revTPSS run on Al8NP7 (space group P-4m2) (remark: doubtful: it includes the strain energy of another functional's geometry) finished: formation energy = -0.61 eV per atom
PBEsol run on AgAu3Hf2 (space group P4mm) finished: volume = 18.0 Å³ per atom
optB88-vdW run on PtTiS4 (space group P-3m1) finished: lowest optical phonon at the zone centre (negative if imaginary) = 36.14 cm⁻¹
r²SCAN run on iron monosilicide (space group P63/mmc) finished: net magnetic moment = 1.02 μB per atom [observed: FeSi (phase not stated): saturation moment per atom 0.1 μB (5 K, disordered alloy, per Fe atom, magnetisation measurements)]